Calculated properties

compound	case	functional	remark	electron-impact ionization rate coefficient (Maxwellian electrons, kT = 2 eV) [m³/s]	electron-impact ionization rate coefficient (Maxwellian electrons, kT = 3 eV) [m³/s]	electron-impact ionization rate coefficient (Maxwellian electrons, kT = 5 eV) [m³/s]	electron-impact ionization rate coefficient (Maxwellian electrons, kT = 10 eV) [m³/s]
gaseous Zn(NEtMe)	name: (ethylmethylamido)zinc	binary-encounter-Bethe (BEB) theory on Hartree-Fock orbitals with an ωB97M-V threshold	not checked against measurements	7.8e-16	4.4e-15	2.2e-14	1e-13
gaseous P(NMe2)3	name: tris(dimethylamino)phosphine	binary-encounter-Bethe (BEB) theory on Hartree-Fock orbitals with an ωB97M-V threshold	not checked against measurements	9.9e-16	6.2e-15	3.6e-14	1.8e-13
gaseous AlCl	name: aluminium monochloride	binary-encounter-Bethe (BEB) theory on Hartree-Fock orbitals with an ωB97M-V threshold	not checked against measurements	3.5e-16	2.5e-15	1.4e-14	6e-14
gaseous WO2H(OiPr)	name: hydrido(isopropoxo)dioxotungsten	binary-encounter-Bethe (BEB) theory on Hartree-Fock orbitals with an ωB97M-V threshold	not checked against measurements; Hartree-Fock's electronic state may differ from DFT's	1.1e-16	1.4e-15	1.2e-14	8.2e-14
gaseous Co(SiH3)(CO)2	name: dicarbonyl(silyl)cobalt	binary-encounter-Bethe (BEB) theory on Hartree-Fock orbitals with an ωB97M-V threshold	not checked against measurements; its ionization threshold is unsure; Hartree-Fock's electronic state may differ from DFT's; a ground state's spin is unsure	4.6e-16	3.1e-15	1.7e-14	8.4e-14
gaseous SH(OiPr)	name: hydrido(isopropoxo)sulfur	binary-encounter-Bethe (BEB) theory on Hartree-Fock orbitals with an ωB97M-V threshold	not checked against measurements	2.8e-16	2.3e-15	1.5e-14	8.3e-14
gaseous GeCl3I	name: trichloroiodogermane	binary-encounter-Bethe (BEB) theory on Hartree-Fock orbitals with an ωB97M-V threshold	not checked against measurements	4.1e-16	3.6e-15	2.4e-14	1.2e-13
gaseous Al(CF3)Cl	name: chloro(trifluoromethyl)aluminium	binary-encounter-Bethe (BEB) theory on Hartree-Fock orbitals with an ωB97M-V threshold	not checked against measurements	2.2e-16	1.6e-15	1e-14	5.7e-14
gaseous ReF5	name: rhenium pentafluoride	binary-encounter-Bethe (BEB) theory on Hartree-Fock orbitals with an ωB97M-V threshold	not checked against measurements; Hartree-Fock's electronic state may differ from DFT's	3.9e-17	4e-16	3.8e-15	3.1e-14
gaseous BF(OH)2	name: fluorodihydroxyborane	binary-encounter-Bethe (BEB) theory on Hartree-Fock orbitals with an ωB97M-V threshold	not checked against measurements	2.1e-17	3e-16	3.1e-15	2.4e-14
gaseous TaCl3(NEtMe)	name: trichloro(ethylmethylamido)tantalum	binary-encounter-Bethe (BEB) theory on Hartree-Fock orbitals with an ωB97M-V threshold	not checked against measurements; Hartree-Fock's electronic state may differ from DFT's	6.4e-16	4.5e-15	2.9e-14	1.5e-13
gaseous FeCpEt(CO)	name: carbonyl(cyclopentadienyl)(ethyl)iron	binary-encounter-Bethe (BEB) theory on Hartree-Fock orbitals with an ωB97M-V threshold	not checked against measurements; Hartree-Fock's electronic state may differ from DFT's; a ground state's spin is unsure	1.2e-15	6.3e-15	3.1e-14	1.5e-13
gaseous FCO	name: fluoroformyl radical	binary-encounter-Bethe (BEB) theory on Hartree-Fock orbitals with an ωB97M-V threshold	not checked against measurements	2e-17	2.2e-16	2e-15	1.5e-14
gaseous CuCl(py)	name: chloro(pyridine)copper	binary-encounter-Bethe (BEB) theory on Hartree-Fock orbitals with an ωB97M-V threshold	not checked against measurements; its ionization threshold is unsure; Hartree-Fock's electronic state may differ from DFT's	7e-16	4.5e-15	2.5e-14	1.2e-13
gaseous MoMe	name: methylmolybdenum	binary-encounter-Bethe (BEB) theory on Hartree-Fock orbitals with an ωB97M-V threshold	not checked against measurements; Hartree-Fock's electronic state may differ from DFT's	8.8e-16	4.7e-15	2.2e-14	8.6e-14
gaseous SiH(CF3)	name: hydrido(trifluoromethyl)silicon	binary-encounter-Bethe (BEB) theory on Hartree-Fock orbitals with an ωB97M-V threshold	not checked against measurements	1.6e-16	1.3e-15	8e-15	4.4e-14